Calculated properties

- fluorinated wurtzite-phase ZnO(10-10) carrying 11.9 F/nm², O atom (bonded to H and C, and to Zn of the surface; donating an H bond to F) of intact adsorbed iPrOH, surface coverage 0.75 nm⁻²: r2SCAN on r2SCAN+rVV10 geometries (remark: the surface is metastable, as it has a lower form; a bond of the surface opens) Bader charge on O in the ground state -1.21 e, net Bader charge of the core-ionized oxygen atom, core-hole charge included -0.75 e, ΔN_Bader of the adsorbate (core-hole state minus ground state, overestimates charge transfer) 0.18
- bare In0.5Ga0.5As(110), O atom (bonded to H and C) of intact adsorbed HCOOH, coverage 0.69 per nm²: r2SCAN on r2SCAN+rVV10 geometries (remark: the alloy is an ordered stand-in; less sure, as electrons probably drifted into a level that the hole pulls down) net Bader charge of the core-ionized oxygen atom, core-hole charge included -0.78 e, ΔN_Bader of the adsorbate (core-hole state minus ground state, overestimates charge transfer) 0.44
- MgO (Fm-3m), Cd on Mg's site, charge 0: DFT (r2SCAN) mean Bader charge on 6 O atoms at 2.2 Å from the defect centre -1.59 e, mean Bader charge on 9 Mg atoms at 3.0 Å from the defect centre 1.67 e, mean Bader charge on 6 Mg atoms at 4.2 Å from the defect centre 1.67 e
- hydroxylated monoclinic ZrO2(-111), with 4.5 bridging OH per nm², O atom (bonded to C, and to Zr of the surface) of intact adsorbed CoCp(CO)2, coverage 0.75 per nm²: r2SCAN on r2SCAN+rVV10 geometries Bader charge on O in the ground state -1.20 e
- bixbyite Y2O3, zirconium-zirconium pair (ZrY–ZrY), net charge 0, at the Y lattice position having 6 O atoms 2.25 to 2.33 Å away: DFT (r2SCAN) QTAIM charge of a single O atom 1.3 Å away from the defect centre -1.42 e, QTAIM charge of a single O atom 2.6 Å away from the defect centre -1.44 e, mean Bader charge on 2 O atoms at 2.8 Å from the defect centre -1.44 e, mean Bader charge on 3 O atoms at 2.9 Å from the defect centre -1.44 e, QTAIM charge of a single Y atom 3.0 Å away from the defect centre 2.20 e, QTAIM charge of a single O atom 3.3 Å away from the defect centre -1.45 e
- amorphous HfO2 between TiN(001) electrodes, O atom (bonded to 2 Hf at 1.90 to 1.97 Å with an angle of 132°; 2.3 Å from the defect's centre; 2.3 Å into the amorphous HfO2 from the electrode's outer plane) at a Ti vacancy (in the electrode's outer plane) in a stack: DFT (r2SCAN) (remark: one small model of the interface; the stack has a lower, rebuilt form) Bader charge on O in the ground state -1.25 e, change in the atom's electron count on creating its core hole, for bands within about 1 eV of the Fermi level 0.00
- bare hexagonal La2O3(0001) surface, O atom (bonded to C, and to La of the surface; accepting an H bond from O) of intact adsorbed hexafluoroacetylacetone (enol), surface coverage 0.83 nm⁻²: r2SCAN on r2SCAN+rVV10 geometries (remark: a little less sure, as it converged slowly) net Bader charge of the core-ionized oxygen atom, core-hole charge included -0.73 e, ΔN_Bader of the adsorbate (core-hole state minus ground state, overestimates charge transfer) 0.21
- amorphous SiO2 sandwiched between TaN(001) electrodes with 4.0 additional O atoms/nm², added O atom (bonded to 5 Ta at 2.18 to 2.59 Å; in the electrode's outer plane) at O on N's site (in the electrode's outer plane) in a stack: DFT (r2SCAN) (remark: one small model of the interface) Bader charge on O in the ground state -1.40 e